Crystal & Case & Functional & Remark & net Bader charge of the zirconium atom in the ground state [e] & Final-state partial charge on Zr from Bader analysis, including the charge of the core hole [e] \\
\hline
hydroxylated monoclinic ZrO2(-111), with 4.5 bridging OH per nm² & surface Zr atom (bonded to 6 O, and to C of the adsorbate; 1.2 Å below the adsorbate-free surface's top heavy atom) beside the adsorbed product of the step O-Zr(NMe2)3* → O-Zr(NMe2)(NMeCH2)* + HNMe2 (earlier: Zr(NMe2)4 binds at O-H and loses NMe2 as HNMe2), coverage 0.75 per nm² & r2SCAN on r2SCAN+rVV10 geometries & the product may have lower forms & 2.60 & 2.58 \\